Calculated properties

thermal ALD of copper on Cu(111) with [CuI]3 as the precursor and N₂H₄ as the co-reactant, doses: 10 Pa for 2 s then 100 Pa for 10 s, with 5 s purges / a mean-field microkinetic model on RPBE//rev-vdW-DF2 (worse than guessing on published processes) (remark: this model missed its lab check; growth may be false or begin too cold, as the functionals may put it too far downhill; unlimited, CVD-like growth from an endless supply of gas) / net Cu growth per cycle (300 °C): 0.20 atoms/nm² / net Cu growth per cycle (400 °C): 8.2 atoms/nm²